First-principles data

With binary-encounter-Bethe (BEB) theory on G0W0 levels//ωB97X-D3(BJ), we obtain for gaseous Ti(OtBu)2 (name: bis(tert-butoxo)titanium) (remark: not checked against measurements) a k_iz (Maxwellian, T_e = 2 eV) of 1.2e-15 m³/s, a k_iz (Maxwellian, T_e = 3 eV) of 7.5e-15 m³/s, a k_iz (Maxwellian, T_e = 5 eV) of 4.4e-14 m³/s and a k_iz (Maxwellian, T_e = 10 eV) of 2.2e-13 m³/s.